Calculated properties

Ir3RuZr2Si4 (P-4m2) / r2SCAN / heat of formation -0.96 eV/atom
BaSbI (Cmcm) / r²SCAN+rVV10 / Ba 5d partial density of states at the Fermi level per eV per Ba atom 0.098 / Sb 5s partial density of states at the Fermi level per eV per Sb atom 0.032 / Sb 5p partial density of states at the Fermi level per eV per Sb atom 0.24 / I 5p partial density of states at the Fermi level per eV per I atom 0.002
NiMn2Cr (P4/mmm) / r2SCAN / EFG Vzz (Cr) 0.39 ×10²¹ V/m² / Cr-site field-gradient asymmetry parameter 0.00 / magnitude of the Cr quadrupole coupling constant 1.42 MHz / highest-frequency Cr NQR line 0.712 MHz / EFG Vzz (Mn) -0.63 ×10²¹ V/m² / Mn-site field-gradient asymmetry parameter 0.00
Zn3CaBa2F12 (R-3m) / r2SCAN / 5p orbital population per Ba atom (occupied states) 5.9 / barycentre of the filled part of the Ba 5p band referenced to the valence band edge Ev -10.27 eV / 3d orbital population per Zn atom (occupied states) 10 / barycentre of the filled part of the Zn 3d band referenced to the valence band edge Ev -3.11 eV / 2p orbital population per F atom (occupied states) 5.8 / barycentre of the filled part of the F 2p band referenced to the valence band edge Ev -2.77 eV
PaNa4O5 (I4/m) / r2SCAN / imaginary part of the interband dielectric function at 3 eV 1.4 / imaginary part of the interband dielectric function at 5 eV 1.7
C15 LaRh2 (Fd-3m) / r2SCAN / single-crystal elastic constant C11 185 GPa / single-crystal elastic constant C12 127 GPa / single-crystal elastic constant C44 60.7 GPa
Zn9Sc2Y (R-3m) / r2SCAN / Y 4d partial density of states at the Fermi level per eV per Y atom 1.01 / Sc 3d partial density of states at the Fermi level per eV per Sc atom 1.63 / Zn 3d partial density of states at the Fermi level per eV per Zn atom 0.014
ScLa2Na3Te6 (C2/m) / r²SCAN+rVV10 / E_hull 18 meV/atom / atomization energy per atom 4.14 eV/atom / crystal density 4.96 g/cc / formation energy per atom including spin-orbit coupling -1.542 eV/atom
AlZn (P4/nmm) / r2SCAN / rigidity modulus 42.7 GPa / Young's modulus 111 GPa / Poisson's ratio 0.30 / crystal density 5.06 g/cc / bulk modulus (K) 90.9 GPa / Ranganathan–Ostoja-Starzewski anisotropy index 0.22
Fe4Mn (I4/m) / r2SCAN / width of the photon-energy range with hyperbolic dispersion 0.00 eV / interband ε2 averaged over 800–2500 nm 25
TiRb2I4F2 (C2/m) / HSE06 / calculated energy gap 1.77 eV
WNb2NaO8 (P-1) / HSE06 / largest absolute integrated magnetization in any W atomic sphere 0.35 μB
ZnCuV2 (Pmma) / r2SCAN / reflectivity at 450 nm 53 % / reflectivity at 550 nm 53 % / reflectivity at 633 nm 54 % / reflectivity at 650 nm 56 %
Pt4MgCa2Sb3 (P-4m2) / r2SCAN / nearest-neighbour Pt–Sb distance 2.57 Å / nearest-neighbour Mg–Pt distance 2.66 Å / nearest-neighbour Ca–Sb distance 3.37 Å
Zr3Pt4Sb4 (I-42m) / r2SCAN / hole effective mass in the ab plane 0.38 mₑ / mh* (∥ c) 8.4 mₑ
ZrHfP2 (P63mc) / r2SCAN / Hf 5d partial density of states at the Fermi level per eV per Hf atom 0.43 / Zr 4d partial density of states at the Fermi level per eV per Zr atom 0.55 / P 3p partial density of states at the Fermi level per eV per P atom 0.049